- amorphous InGaZnO4, O atom (bonded to 3 In and 1 Ga at 1.89 to 2.52 Å), defect-free, quenched sample 1: HSE06 on r2SCAN geometries (remark: such values missed their lab check; a learned potential made the glass) ¹⁷O quadrupole coupling constant (C_Q) 3.60 MHz